Calculated properties

We ran DFT (PBEsol) on D019 MoIr₃ and found that its density of states within about 0.4 eV of the Fermi level is 0.619 states/eV per atom. When a neutral Ga vacancy in Au5AgGa2 (I4/mcm) (32-atom cell) is calculated with r²SCAN+SOC, the density of states within about 0.4 eV of the Fermi level is 0.259 states/eV per atom. We ran DFT-LDA on In3Te2S2 (P-1) and found that its density of states within about 0.4 eV of the Fermi level is 0.273 states/eV per atom. When YPd₄Au₃ (Pmma, No. 51) is calculated with MS0, the density of states within about 0.4 eV of the Fermi level is 0.362 states/eV per atom. When SrMg₈Zn₄ (C2/m, No. 12) is calculated with HISS (remark: doubtful), the density of states within about 0.4 eV of the Fermi level is 0.318 states/eV per atom. We ran DFT-LDA on CoAl₂ (P4/mmm, No. 123) and found that its density of states within about 0.4 eV of the Fermi level is 0.457 states/eV per atom. We ran hybrid DFT (HSE06) on HfNiGe (Pnma, No. 62) and found that its density of states within about 0.4 eV of the Fermi level is 0.182 states/eV per atom. When Hf2PdAg3 (P4mm) is calculated with hybrid DFT (HSE06), the density of states within about 0.4 eV of the Fermi level is 0.308 states/eV per atom. When a neutral Au-on-La antisite defect in LaCuAuGe₂ (I4̄m2, No. 119) (supercell of 25 atoms) is calculated with vdW-DF-cx, the density of states within about 0.4 eV of the Fermi level is 0.323 states/eV per atom. We ran DFT (PBEsol) on a Si-for-As substitution (site 1 of 2) in B₅N₃As₂ (Cm, No. 8) (1 in every 6 substituted) and found that its density of states within about 0.4 eV of the Fermi level is 0.037 states/eV per atom. When the neutral Pd vacancy in Nb₃Pd (Pm3̄n, No. 223) (supercell of 32 atoms) is calculated with hybrid DFT (HSE06), the density of states within about 0.4 eV of the Fermi level is 0.808 states/eV per atom. When a P-for-Se substitution in Cu₃AsSe₄ (P4̄3m, No. 215) (12.5% P-doped) is calculated with DFT-LDA, the density of states within about 0.4 eV of the Fermi level is 0.457 states/eV per atom.